crystal; space group; functional; magnetic moment per atom [Bohr magnetons per atom]
SrCaS₂; P3̄m1; r2SCAN+rVV10; 0.0